{"formula": "TiCo₄Ag₃", "sg": "I4/mmm, #139", "xc": "r²SCAN", "remark": "doubtful; without LO-TO splitting", "highest zone-center phonon frequency [cm-1]": 271}